Computed values

When a Hg-for-Al substitution (site 3 of 4) in GaAl2N3 [P3m1, No. 156] (1 in 16) is calculated with MACE-MPA-0 (machine-learned potential), the substitution energy is 6.72 eV. We ran SevenNet-0 (machine-learned potential) on Ga substituting for Sn in SnSi3 [P-4m2] (1 in 8) and found that its substitution energy is -0.33 eV. When an Al-for-Zn substitution (site 2 of 2) in MgZnO2 [P3m1, No. 156] (1 in 8) is calculated with MACE-MPA-0+D3(BJ) (machine-learned potential), the substitution energy is -2.75 eV. When a P-for-Se substitution in ZrTiS3Se [P3m1, No. 156] (1 in 4) is calculated with r²SCAN+D3(BJ) (remark: doubtful), the substitution energy is 2.03 eV. We ran r²SCAN+D3(BJ)-ATM on a Ga-for-Si substitution in GeSi2C2Sn [Cm, No. 8] (1 in 10) and found that its substitution energy is 0.36 eV. When an O-for-C substitution (site 2 of 6) in Hf2Ta3NbC6 [Pm, No. 6] (1 in 12) is calculated with GGA-PBEsol, the substitution energy is -3.06 eV. When Pb substituting for Al in AlBN2 [P-4m2] (1 in 8) is calculated with DFT-LDA (remark: doubtful: it includes the strain energy of another functional's geometry), the substitution energy is 8.55 eV. We ran PET-OMat-S+D3(BJ) (machine-learned potential) on a Pb-for-Ga substitution (site 2 of 4) in Ga4TeSe2S [P3m1, No. 156] (1 in 16) and found that its substitution energy is 1.38 eV. We ran DFT-LDA on a S-for-I substitution in potassium iodide (KI) [Immm, No. 71] (under -2.25% of biaxial strain in the (110) plane, 1 in 16) (remark: doubtful: it includes the strain energy of another functional's geometry) and found that its substitution energy is 3.21 eV. When a Hf-for-Zr substitution in ZrSn2S4Se2 [P3m1, No. 156] (1 in 4) is calculated with PBE+D3(BJ), the substitution energy is -0.03 eV. We ran PET-OMat-S (machine-learned potential) on an Ag-for-Mg substitution in MgCdTe2 [P-4m2, No. 115] (1 in 8) and found that its substitution energy is 1.74 eV. When an As-for-S substitution in HgCdSTe [P-4m2, No. 115] (1 in 8) is calculated with r²SCAN+D3(BJ), the substitution energy is 1.57 eV. When a S-for-N substitution (site 4 of 4) in HfTi2N3 [P2/m, No. 10] (1 in 12) is calculated with SevenNet-l3i5 (machine-learned potential), the substitution energy is 2.13 eV. When an Al-for-Si substitution (site 3 of 3) in PbSiC2 [P3m1, No. 156] (1 in 12) is calculated with r²SCAN+D3(BJ) (remark: doubtful: it includes the strain energy of another functional's geometry), the substitution energy is -0.16 eV. When C substituting for N in zinc-blende GaN [F-43m] (1 in 16) is calculated with GGA-PBEsol (remark: doubtful), the substitution energy is 3.64 eV. We ran optB86b-vdW on a Sn-for-Pb substitution (next to 2 S and 4 Se) in Pb2SSe [P4mm, No. 99] (1 in 16) (remark: doubtful: it includes the strain energy of another functional's geometry) and found that its substitution energy is 0.20 eV. When a Bi-for-Cr substitution in CrMn2Te3 [P-1, No. 2] (1 in 4) is calculated with GGA-PBEsol, the substitution energy is 1.02 eV. When a Cl-for-P substitution (site 1 of 2) in Mn6Ni16P7 [Fm-3m, No. 225] (1 in 7) is calculated with SevenNet-0 (machine-learned potential), the substitution energy is 5.13 eV. We ran MACE-MPA-0 (machine-learned potential) on a Cd-for-Ga substitution in zinc blende gallium bismuthide (1 in 16) and found that its substitution energy is 0.22 eV. When Ti substituting for Hf in HfZr2S6 [P-3m1] (1 in 4) is calculated with r²SCAN+D3(BJ), the substitution energy is 1.21 eV. When a Pt-for-Ni substitution in Co3NiSi4 [R3, No. 146] (1 in 4) is calculated with MACE-MPA-0 (machine-learned potential), the substitution energy is 0.55 eV. We ran PET-OMat-S+D3(BJ) (machine-learned potential) on a Te-for-As substitution (site 2 of 2) in In6P3As2Sb [P3m1, No. 156] (1 in 6) and found that its substitution energy is 0.03 eV. When C substituting for N (site 2 of 6) in GaAlN2 [Cm] (1 in 12) is calculated with PBEsol+D3 (remark: doubtful: it includes the strain energy of another functional's geometry), the substitution energy is 4.58 eV. When a Zn-for-Al substitution in CsCl-type IrAl (1 in 16) is calculated with LAK (remark: doubtful: it includes the strain energy of another functional's geometry), the substitution energy is 0.90 eV. We ran GGA-PBEsol on a Ni-for-Hf substitution in PbSrHfTiO6 [Pmm2, No. 25] (1 in 4) (remark: doubtful) and found that its substitution energy is 8.98 eV. We ran rev-vdW-DF2 on As substituting for S (next to 3 Zn) in SnZnS2 [R-3m] (1 in 16) and found that its substitution energy is 1.46 eV. When a Cu-for-Pt substitution in PtPd2 [P-3m1, No. 164] (1 in 9) is calculated with MACE-MPA-0 (machine-learned potential), the substitution energy is -0.16 eV. When a Hg-for-Al substitution in In2GaAlO6 [P-6m2, No. 187] (1 in 4) is calculated with GGA-PBE, the substitution energy is 8.13 eV. When Ba substituting for La (6-fold site) in La3Ag4Sn4 [C2/m] (1 in 9) is calculated with r²SCAN (remark: doubtful: it includes the strain energy of another functional's geometry), the substitution energy is 0.80 eV. We ran DFT-LDA on an In-for-Cu substitution in Sn3CuO4 [P4mm, No. 99] (1 in 4) (remark: doubtful: it includes the strain energy of another functional's geometry) and found that its substitution energy is -1.31 eV. When a W-for-vanadium substitution in C15 HfV2 (1 in 16) is calculated with AM05 (remark: doubtful: it includes the strain energy of another functional's geometry), the substitution energy is -0.48 eV. We ran vdW-DF-C09 on a Zr-for-Nb substitution in AlB2-type niobium diboride [P6/mmm, No. 191] (1 in 8) (remark: doubtful: it includes the strain energy of another functional's geometry) and found that its substitution energy is -0.94 eV.